[GFN1-xTB (tight binding)] InAlPAs [R3m], +1% biaxial strain in the (0001) plane: lowest optical phonon frequency at Γ (imaginary shown as negative) = 15.18 1/cm